crystal; space group; functional; remark; net magnetic moment [μB/atom]
Cr2TiO5; C2/c; r2SCAN; -; 0.00
Cu2Ga2Se3S; C2; r2SCAN; -; 0.00
HfTa2TeO10; I-4m2; HSE06; -; 0.00
cesium lutetium gallium oxide (Cs2LuGaO4); I-4; r2SCANh; -; 0.00
ScTaBe7; R-3m; r2SCAN; -; 0.00
tantalum niobium indium antimonide (TaNb5InSb); P4mm; r2SCAN; -; 0.00
Mo2CF2; P-3m1; r2SCAN+D4; -; 0.00
BeXeF2; C2221; r2SCAN+rVV10; -; 0.00
In3AsTe3; Pmm2; r2SCAN; -; 0.00
Sc3As2S; P63/mmc; r2SCAN; -; 0.00
copper palladium oxide (CuPd3O4); Pmna; r2SCAN+rVV10; -; 0.00
sodium lithium arsenide (NaLi2As); Pnma; r2SCAN; -; 0.00
Te3O7; C2/c; HSE06+D3; -; 0.00
CsScIBr3; P21/c; HSE06; -; 0.00
potassium thallium rhenium oxide (KTlRe2O8); P-1; r2SCAN; -; 0.00
magnesium molybdenum boride (MgMoB4); P6/mmm; r2SCAN; -; 0.00
intermetallic Zr4Mo3Re3Tc2; P-6m2; PBEsol; -; 0.00
cesium mercury cadmium telluride (Cs2Hg2Cd4Te7); P42nm; HSE06; -; 0.00
TiMo2Ga; P42/mmc; r2SCAN; the magnetic order is undecided; 0.00
NdTa7O19; P1; HSE06; 4f moments left out; 0.00
Ca2In; Pnma; r2SCAN; -; 0.00
intermetallic FeIr8; I4/mmm; r2SCAN; -; 0.20
KBa3Ti4H4O8; P4/mmm; SCAN; -; 0.00
ordered InSb0.5As0.5; P-4m2; HSE06+D3; -; 0.00
K2Au3; Immm; PBEsol; -; 0.00
Sc3Ir4In; Im-3m; r2SCAN; -; 0.00
barium niobium tungsten oxide (Ba3Nb3W2O15); P4/m; optB86b-vdW; -; 0.00
sodium nickel hafnium oxide (Na2NiHfO4); P2/c; r2SCAN+U; -; 0.00
germanium dibromide; Cmcm; r2SCAN+rVV10; -; 0.00
yttrium bismuth telluride (Y9Bi2Te8); R-3m; r2SCAN+rVV10; -; 0.00
indium gallium aluminum arsenide (InGa2AlAs4); I-42m; HSE06; -; 0.00
Cs2TiSnW2O8(AsO4)2; P3; r2SCAN; -; 0.00